Formula & Symmetry & Case & Theory & Relative energy vs. P3m1 ordering [meV atom⁻¹] \\
\hline
W2SSe3 & P-6m2 & P-6m2 order with 15% unlike pairs & PBE+D3(BJ) & 2.335 \\
MoSSe & P-6m2 & P-6m2 order with 5% unlike pairs & PET-OMAD-S+D3(BJ) (machine-learned potential) & 2.429 \\